Computed values

w-aluminum nitride, lithium-oxygen pair (Li_{Al}–O_{N}), charge 0, spin 1/2, about Cs symmetry, nucleus: N with 4 Al at 1.89 to 1.91 Å, 2.89 Å from the atom with the most spin, mean of 2 alike by r2SCAN on HSE06 geometries → ¹⁴N quadrupole coupling constant e²qQ/h 0.22 MHz, net unpaired spin inside the atomic Voronoi polyhedron 0.047 electrons
c-boron nitride, carbon-magnesium pair (C_{B}–Mg_{B}), charge +1, spin 1/2, about Cs symmetry, nucleus: N with 3 B at 1.52 to 1.53 Å and 1 Mg at 1.85 Å, with the most spin by r2SCAN on HSE06 geometries → ¹⁴N quadrupole coupling constant e²qQ/h -0.51 MHz, net unpaired spin inside the atomic Voronoi polyhedron 0.305 electrons
zircon-type ZrSiO4, fluorine-nitrogen pair (F_{O}–N_{O}), charge +1, spin 1/2, about Cs symmetry, nucleus: N with 1 Si at 1.74 Å and 2 Zr at 2.22 to 2.30 Å, part of the defect and with the most spin by r2SCAN on HSE06 geometries → ¹⁴N quadrupole coupling constant e²qQ/h 5.57 MHz, net unpaired spin inside the atomic Voronoi polyhedron 0.855 electrons
wurtzite gallium nitride in P6_3mc, hexagonal, manganese-vacancy pair (Mn_{Ga}–V_{N}), charge 0, spin 5/2, about Cs symmetry, nucleus: N with 4 Ga at 1.94 to 1.97 Å, 3.16 Å from the atom with the most spin by r2SCAN on HSE06 geometries → ¹⁴N quadrupole coupling constant e²qQ/h 0.72 MHz, net unpaired spin inside the atomic Voronoi polyhedron 0.030 electrons
orthorhombic disilicon dinitride oxide in Cmc2_1, orthorhombic, substitutional nickel on the silicon site (Ni_{Si}), charge 0, spin 2, about C1 symmetry, nucleus: N with 2 Si at 1.75 to 1.76 Å and 1 Ni at 1.90 Å, 1.9 Å from the atom with the most spin by r2SCAN on HSE06 geometries → ¹⁴N quadrupole coupling constant e²qQ/h 2.63 MHz, net unpaired spin inside the atomic Voronoi polyhedron 0.744 electrons
monoclinic ZrO2 in P21/c, N on O's site next to N on O's site, charge +1, spin 1/2, on the O site with 3 Zr at a mean 2.09 Å and the O site with 3 Zr at a mean 2.09 Å, about C1 symmetry, nucleus: N with 1 N at 1.35 Å and 3 Zr at 2.21 to 2.22 Å, part of the defect, 1.35 Å from the atom with the most spin by HSE06 (remark: the sign means little, as η is near 1) → ¹⁴N quadrupole coupling constant e²qQ/h 3.14 MHz, η_EFG 0.98